When monoclinic calcium gallium arsenide (Ca$_3$Ga$_2$As$_4$) (C2/c, monoclinic) is calculated with r²SCAN, the average nearest-neighbor distance at the 2-coordinate As site is 2.481 angstrom.

We ran PBEsol on BiAsOS2 (Ima2) (remark: doubtful) and found that its average nearest-neighbor distance at the 2-coordinate As site is 2.037 angstrom.